When a (100) slab of GaAl2P2Sb (I-4m2) (4.0 Å slab) is calculated with HSE06, the electron affinity is 3.26 eV.
We ran HSEsol on a (11-20) slab of NaLiBe2P2 (P-3m1) (7.3 Å slab) and found that its electron affinity is 2.92 eV.